Calculated properties

crystal  space group  system  method  remark  result
tetragonal ordered In0.5Al0.5P  P-4m2, No. 115  +1% biaxial strain in the (001) plane, other dimensions held  PBE  without LO-TO splitting  highest Γ-point phonon frequency 386 1/cm
Pb8S3Se5  Pm  -  PBEsol  -  mean atomic volume 27.4 Å³/atom
monoclinic AlGaO3  Cm, No. 8  +1.5% biaxial strain in the (001) plane  PBEsol  -  mean atomic volume 10.2 Å³/atom
CsCl-type ruthenium monosilicide  -  -1% biaxial strain in the (001) plane  PBE  -  mean atomic volume 12.5 Å³/atom
rhombohedral ordered Cd0.5Zn0.5S  R3m, No. 160  -  PET-MAD-S 1.6+D3(BJ) (machine-learned potential)  -  mean atomic volume 22.0 Å³/atom
HfZr2CN2  I4mm  -  MACE-MPA-0 (machine-learned potential)  -  B_0 261 GPa
monoclinic Al2ScYN4  P2/m, No. 10  -0.5% biaxial strain in the (001) plane  optB88-vdW  -  strain-induced change in total energy 0.840 meV/atom; average in-plane stress (σ_xx + σ_yy)/2 (tensile > 0) -2.529 GPa
orthorhombic TcCo2O4  Imma, No. 74  -  PBE+U  -  mean atomic volume 11.3 Å³/atom